Crystal; System; Method; Remark; ⁷¹Ga C_Q [MHz]
amorphous InGaZnO4 of low density (4.75 g/cm³); "Ga atom (bonded to 4 O; 3.39 Å from the defect) at an O vacancy holding one H (charge +1; as H on metal; the missing O was bonded to 1 In and 2 Ga; nearest metals In at 2.0 Å, Ga at 2.7 Å, Ga at 2.9 Å, Zn at 3.2 Å and Zn at 3.3 Å)"; HSE06 on r2SCAN geometries; "such values missed their lab check; a learned potential made the glass; includes a lasting rearrangement of the glass"; -15.1